The (110) surface of LaVN2F2 [Imma] (8.0 Å film) was studied in GGA-PBEsol, where its E_surf equals 0.60 J/m^2. Within vdW-DF-cx, the (010) face of orthorhombic tantalum pentoxide [Cmmm, No. 65] (6.5 Å film) is found to have an E_surf of 0.96 J/m^2. Within GGA-PBE, the (010) surface of Ta2NbCN2 [Amm2] (13.8 Å film) is found to have an E_surf of 3.11 J/m^2. The (010) face of orthorhombic SnSiO4 [P2_12_12, No. 18] (4.9 Å film) was studied in r²SCAN+rVV10 (remark: doubtful: it includes the strain energy of another functional's geometry), where its E_surf equals 1.13 J/m^2. Within PET-OMAD-S (machine-learned potential), the (110) face of cubic Sc2PtZn [Fm-3m, No. 225] (4.6 Å film) is found to have an E_surf of 1.19 J/m^2. Within PW91, the (110) face of beta-zinc pyrovanadate (10.1 Å film) (remark: doubtful: it includes the strain energy of another functional's geometry) is found to have an E_surf of 0.43 J/m^2. Within GGA-PBEsol, the (100) face of orthorhombic IrSbTe [Pca2_1, No. 29] (9.6 Å film) is found to have an E_surf of 1.17 J/m^2. Within revTPSS, the (110) face of orthorhombic CdHgS2 [Pmn2_1, No. 31] (14.6 Å film) (remark: doubtful: it includes the strain energy of another functional's geometry) is found to have an E_surf of 0.21 J/m^2. Within PBE+D3(BJ), the (11-20) face of trigonal Cd2AsBr [P3m1, No. 156] (8.3 Å film) (remark: doubtful: it includes the strain energy of another functional's geometry) is found to have an E_surf of 0.44 J/m^2. The (110) surface of ZrPtGe [F-43m] (8.7 Å film) was studied in GGA-PBEsol, where its E_surf equals 2.11 J/m^2. The (100) surface of Sc3CoC4 [Immm] (3.4 Å film) was studied in DFT-LDA (remark: doubtful: it includes the strain energy of another functional's geometry), where its E_surf equals 2.21 J/m^2. Within GGA-PBEsol, the (100) surface of MoGeSi [I4mm] (11.4 Å film) is found to have an E_surf of 2.58 J/m^2. Within PET-OMAD-S (machine-learned potential), the (010) face of monoclinic GaAl3PAs3 [Cm, No. 8] (10.0 Å film) is found to have an E_surf of 0.79 J/m^2. The (100) surface of rutile VO2 [P42/mnm] (11.3 Å film) was studied in PET-OMAD-S (machine-learned potential), where its E_surf equals 0.72 J/m^2. The (11-20) face of trigonal AlBNP [P3m1, No. 156] (11.1 Å film) was studied in GGA-PBE, where its E_surf equals 1.22 J/m^2. Within vdW-DF-C09, the (11-20) surface of MnFeNi [P3m1] (3.6 Å film) (remark: doubtful: it includes the strain energy of another functional's geometry) is found to have an E_surf of 3.71 J/m^2.